DFT results

Task: estimate the DFT (r2SCAN) result for Ga3Rh5O12 (R3) (temperature: 300).
Answer: lattice thermal conductivity in its best direction at 300 K by the Boltzmann equation in r2SCAN 20.36 W/(m K), mean lattice thermal conductivity with one isotope of each element at 300 K by the Boltzmann equation in r2SCAN 19.69 W/(m K), share of the heat-carrying phonons' scattering that is by four-phonon collisions at 300 K by the Boltzmann equation in r2SCAN 3.6 %, free path beyond which half of the heat is carried at 300 K by the Boltzmann equation in r2SCAN 121.5 nm, lattice thermal conductivity along a at 300 K by the Boltzmann equation in r2SCAN 20.36 W/(m K) and lattice thermal conductivity along b at 300 K by the Boltzmann equation in r2SCAN 20.36 W/(m K)

Task: estimate the DFT (r2SCAN) result for KSr2Ta3O9 (P63/mmc).
Answer: magnetic moment 0.00 μB/atom

Task: estimate the DFT (r2SCAN) result for Ta7MnFe8Sb7Te (F-43m).
Answer: magnetic moment 0.12 μB/atom

Q: What does DFT (r2SCAN) give for a (111)-oriented CdZnSbAs surface (P21/c)?
A: The surface energy is 0.43 J/m2.

Q: What does r2SCAN+rVV10 give for Ca2Ta2O6F (Fd-3m)?
A: The spin polarisation of the current, negative for the minority spin is -18 %, the root-mean-square Fermi velocity is 1.21 10⁵ m/s, the lowest plasma frequency of any direction is 0.58 eV, the resistivity times mean free path is 205.0 10⁻¹⁶ Ω m², the resistivity times mean free path, along the best axis is 205.0 10⁻¹⁶ Ω m² and the resistivity times mean free path, along the worst axis is 205.0 10⁻¹⁶ Ω m².

Q: What does DFT (r2SCAN) give for the (0001) surface of Au2Al7N7 (P3m1)?
A: The surface energy is 1.16 J/m2.

Task: estimate the isotropic Eliashberg theory in r2SCAN result for Ti3TaS4 (P-6m2).
Answer: superconducting temperature by isotropic Eliashberg theory in r2SCAN 0.0 K

Task: estimate the DFT (r2SCAN) result for Fe8OsAl6Si9 (P-1).
Answer: volume 12.3 Å³/atom